LaAu<sub>5</sub> intermetallic (P6/mmm, no. 191) was studied in PET-OMat-S (machine-learned potential), where its formation energy equals -0.48 eV per atom. scandium nickel borocarbide (ScNi<sub>2</sub>B<sub>2</sub>C) (I4/mmm, no. 139) was studied in r2SCAN meta-GGA, where its formation energy equals -0.56 eV per atom.